Crystal & Space group & Functional & Result \\
\hline
LiSrSeCl & R-3m & r2SCAN+rVV10 & exfoliation energy 14.0 meV/Å²; exfoliation energy 30 meV/atom; layer ionisation energy 6.51 eV; layer electron affinity 2.53 eV \\
VS2 & R-3m & r2SCAN+rVV10 & exfoliation energy 22.6 meV/Å²; exfoliation energy 69 meV/atom; exfoliation energy from a better stacking 23.8 meV/Å²; layer ionisation energy 5.74 eV \\
CoSe & P$\bar{3}$m1, #164 & r2SCAN+rVV10 & exfoliation energy 18.4 meV/Å²; exfoliation energy 59 meV/atom; exfoliation energy from a better stacking 20.3 meV/Å²; layer ionisation energy 5.21 eV; layer electron affinity 4.67 eV \\
RhSeF & P3m1, #156 & r2SCAN+rVV10 & exfoliation energy 31.7 meV/Å²; exfoliation energy 105 meV/atom; layer step in vacuum level 1.85 eV; layer thickness between outermost nuclei 2.39 Å \\